DFT results

Y2ZnPbBi (P63/mmc) by r2SCAN meta-GGA → ρ 8.07 g/cc, energy relative to competing phases -1 meV/atom, cohesive energy E_c 3.74 eV per atom, total density of states (TDOS) at E_F 0.16 per eV per atom
SrNp2O6 (C2/c) by r2SCAN meta-GGA → formation energy -3.35 eV per atom
ScTi3S6 (R-3) by r2SCAN meta-GGA → formation energy -1.74 eV per atom
LaNiC2 (I41md) by r2SCAN meta-GGA → formation energy -0.22 eV per atom
LiSrBi (P4/nmm) by HSE06 hybrid DFT → calculated E_gap 1.19 eV
I6BrCl (P1) by G₀W₀@r²SCAN → calculated direct–fundamental quasiparticle gap difference (G₀W₀, electron–hole interaction neglected) 0.06 eV
CaNiC2 (P41) by DFT (PBE) → atomic volume 12.7 Å³/atom
SbSBr (Pmmn) by r²SCAN+D4 → ρ 4.47 g/cc; vs measured: SbSBr (Pnma): density = 4.94 g/cm³ (298 K, X-ray)
TlTaWO6 (Imma) by r2SCAN meta-GGA → magnetization M 0.00 μB/atom
Ca3Th2Ti2N6 (I4/mmm) by r2SCAN meta-GGA → ρ 5.33 g/cc, energy relative to competing phases 246 meV/atom, cohesive energy E_c 5.69 eV per atom, total density of states (TDOS) at E_F 0.28 per eV per atom
Ba3SrTi2Re2O12 (P63/mmc) by r2SCAN meta-GGA → magnetization M 0.00 μB/atom
NiMn4O8 (R-3m) by r²SCAN+rVV10 → atomic volume 10.9 Å³/atom